Calculated properties

## HfO2 in Pca21, F on O's site next to N on O's site, charge +1, spin 1/2, on the O site with 3 Hf at a mean 2.10 Å and the O site with 3 Hf at a mean 2.10 Å, about C1 symmetry, nucleus: Hf with 6 O at 2.03 to 2.28 Å and 1 N at 2.20 Å, 2.2 Å from the atom with the most spin
DD-PBE0 on HSE06 geometries results
remark: the electron may be partly the host's own; the isotropic part lacks core polarization
isotropic ¹⁷⁷Hf hyperfine coupling a: -19.8 MHz
axial ¹⁷⁷Hf hyperfine coupling b (A∥ = a + 2b): -0.43 MHz